First-principles data

DFT-LDA run on AlB2-type NbB2 (P6/mmm) finished: near-Fermi-level density of states (DOS, window half-width ≈ 0.4 eV) = 0.334 states/eV per atom
GGA-PBEsol run on L12 scandium trialuminide finished: near-Fermi-level density of states (DOS, window half-width ≈ 0.4 eV) = 0.329 states/eV per atom, isotropic shear modulus μ (Hill approximation) = 75.44 GPa, Young's modulus (Voigt–Reuss–Hill average) = 177.7 GPa, single-crystal elastic constant C11 = 189.7 GPa, single-crystal elastic constant C12 = 43.11 GPa, single-crystal elastic constant C44 = 76.92 GPa; vs measured: shear modulus 68 GPa (L1_2, 298 K), Young's modulus 166 GPa (L1_2, 298 K)
GGA-PBE run on cubic C₄HfNb₃ (Pm3̄m, cubic) finished: near-Fermi-level density of states (DOS, window half-width ≈ 0.4 eV) = 0.333 states/eV per atom
DFT-LDA run on trigonal Be₂Cu₃Zn (P3̄m1, trigonal) finished: near-Fermi-level density of states (DOS, window half-width ≈ 0.4 eV) = 0.229 states/eV per atom, mixing energy relative to BeCu and ZnCu in the Pm3̄m structure = 47.37 meV atom⁻¹
GGA-PBE run on B2 AuMg (Pm3̄m, cubic) finished: near-Fermi-level density of states (DOS, window half-width ≈ 0.4 eV) = 0.287 states/eV per atom
r2SCAN+rVV10 run on rock-salt ZrC (Fm-3m) finished: near-Fermi-level density of states (DOS, window half-width ≈ 0.4 eV) = 0.134 states/eV per atom
GGA-PBEsol run on cubic C₃Hf₄N (Pm3̄m, cubic) (remark: doubtful) finished: near-Fermi-level density of states (DOS, window half-width ≈ 0.4 eV) = 0.180 states/eV per atom
revPBE run on Ba (Im-3m) finished: near-Fermi-level density of states (DOS, window half-width ≈ 0.4 eV) = 1.410 states/eV per atom
GGA-PBEsol run on IrRh3Al4 (Im-3m) finished: near-Fermi-level density of states (DOS, window half-width ≈ 0.4 eV) = 0.282 states/eV per atom, isotropic shear modulus μ (Hill approximation) = 103.7 GPa, Young's modulus (Voigt–Reuss–Hill average) = 269.2 GPa, frequency of the highest optical mode at Γ in the computed cell = 346.2 cm^-1, mixing energy relative to IrAl and RhAl in the Pm3̄m structure = -2.362 meV atom⁻¹, ν_VRH = 0.297
GGA-PBEsol run on tetragonal N₂TiZr (P4/nmm, tetragonal), superlattice with a 2 + 2 repeat finished: near-Fermi-level density of states (DOS, window half-width ≈ 0.4 eV) = 0.382 states/eV per atom
r²SCAN run on rock-salt titanium carbide (Fm3̄m, cubic) finished: near-Fermi-level density of states (DOS, window half-width ≈ 0.4 eV) = 0.140 states/eV per atom, unscreened plasma energy averaged over polarisation directions = 3.809 eV, directionally averaged resistivity–mean free path product = 23.39 10⁻¹⁶ Ω m²
DFT-LDA run on bcc tantalum finished: near-Fermi-level density of states (DOS, window half-width ≈ 0.4 eV) = 1.296 states/eV per atom
DFT-LDA run on L10 AgPd finished: near-Fermi-level density of states (DOS, window half-width ≈ 0.4 eV) = 0.516 states/eV per atom, mixing energy relative to Ag and Pd in the Fm3̄m structure = -26.24 meV atom⁻¹
SCAN run on tetragonal C₂NbTi (P4/mmm, tetragonal) finished: near-Fermi-level density of states (DOS, window half-width ≈ 0.4 eV) = 0.295 states/eV per atom
SCAN run on rock-salt YS (Fm-3m) finished: near-Fermi-level density of states (DOS, window half-width ≈ 0.4 eV) = 0.419 states/eV per atom
AM05 run on tetragonal AgFe (P4/mmm, tetragonal) finished: near-Fermi-level density of states (DOS, window half-width ≈ 0.4 eV) = 0.915 states/eV per atom, DOS spin polarization near EF = -68.34 %, highest spin moment of any atom = 2.854 Bohr magnetons
WC run on α-calcium (remark: doubtful: the average over energy may be far from the value at the Fermi level itself, and can even change the other way) finished: near-Fermi-level density of states (DOS, window half-width ≈ 0.4 eV) = 1.173 states/eV per atom
GGA-PBE run on tetragonal HfN₂Ti (P4/nmm, tetragonal), superlattice with a 2 + 2 repeat finished: near-Fermi-level density of states (DOS, window half-width ≈ 0.4 eV) = 0.391 states/eV per atom
GGA-PBEsol run on trigonal AgIr₂Y₃ (P3̄m1, trigonal) finished: near-Fermi-level density of states (DOS, window half-width ≈ 0.4 eV) = 0.461 states/eV per atom, isotropic shear modulus μ (Hill approximation) = 45.10 GPa, Young's modulus (Voigt–Reuss–Hill average) = 120.2 GPa, frequency of the highest optical mode at Γ in the computed cell = 192.9 cm^-1, mixing energy relative to YIr and YAg in the Pm3̄m structure = -46.32 meV atom⁻¹, ν_VRH = 0.333
GGA-PBEsol run on rock-salt yttrium arsenide (Fm3̄m, cubic) (remark: doubtful) finished: near-Fermi-level density of states (DOS, window half-width ≈ 0.4 eV) = 0.108 states/eV per atom
revTPSS run on rhombohedral B₆TaV₂ (R3̄m, rhombohedral) finished: near-Fermi-level density of states (DOS, window half-width ≈ 0.4 eV) = 0.419 states/eV per atom
GGA-PBE run on tetragonal C₂TaTi (P4/mmm, tetragonal) (remark: doubtful) finished: near-Fermi-level density of states (DOS, window half-width ≈ 0.4 eV) = 0.305 states/eV per atom, mixing energy relative to TaC and TiC in the Fm3̄m structure = -58.54 meV atom⁻¹
MS2 run on cubic InNb₆Sn (Pm3̄, cubic) finished: near-Fermi-level density of states (DOS, window half-width ≈ 0.4 eV) = 1.206 states/eV per atom
DFT-LDA run on half-Heusler MgNiSb (F4̄3m, cubic) finished: near-Fermi-level density of states (DOS, window half-width ≈ 0.4 eV) = 0.483 states/eV per atom
PW91 run on Ru2TiAl (P4/mmm) finished: near-Fermi-level density of states (DOS, window half-width ≈ 0.4 eV) = 0.573 states/eV per atom
GFN1-xTB (tight binding) run on Si4Ge3C (P-43m) finished: near-Fermi-level density of states (DOS, window half-width ≈ 0.4 eV) = 0.169 states/eV per atom, mixing energy relative to SiC and SiGe in the F4̄3m structure = 138.4 meV atom⁻¹
GGA-PBEsol run on MgCd3Ag4 (Im-3m) finished: near-Fermi-level density of states (DOS, window half-width ≈ 0.4 eV) = 0.251 states/eV per atom, frequency of the highest optical mode at Γ in the computed cell = 220.3 cm^-1, mixing energy relative to MgAg and CdAg in the Pm3̄m structure = -6.473 meV atom⁻¹
DFT-LDA run on cubic BaSr (Pm3̄m, cubic) finished: near-Fermi-level density of states (DOS, window half-width ≈ 0.4 eV) = 1.391 states/eV per atom, mixing energy relative to Ba and Sr in the Im3̄m structure = 3.821 meV atom⁻¹
GGA-PBE run on cubic AgFe₃ (Pm3̄m, cubic) finished: near-Fermi-level density of states (DOS, window half-width ≈ 0.4 eV) = 0.922 states/eV per atom, DOS spin polarization near EF = -63.33 %, highest spin moment of any atom = 2.625 Bohr magnetons
rSCAN run on tetragonal LaPbPd₂ (P4/mmm, tetragonal) finished: near-Fermi-level density of states (DOS, window half-width ≈ 0.4 eV) = 0.505 states/eV per atom
GGA-PBE run on cubic C₄HfZr₃ (Pm3̄m, cubic) finished: near-Fermi-level density of states (DOS, window half-width ≈ 0.4 eV) = 0.155 states/eV per atom, mixing energy relative to ZrC and HfC in the Fm3̄m structure = 1.293 meV atom⁻¹
GGA-PBEsol run on tetragonal HfN₂Zr (P4/mmm, tetragonal) finished: near-Fermi-level density of states (DOS, window half-width ≈ 0.4 eV) = 0.310 states/eV per atom, isotropic shear modulus μ (Hill approximation) = 168.3 GPa, Young's modulus (Voigt–Reuss–Hill average) = 420.8 GPa, frequency of the highest optical mode at Γ in the computed cell = 531.5 cm^-1, mixing energy relative to ZrN and HfN in the Fm3̄m structure = 2.866 meV atom⁻¹, ν_VRH = 0.250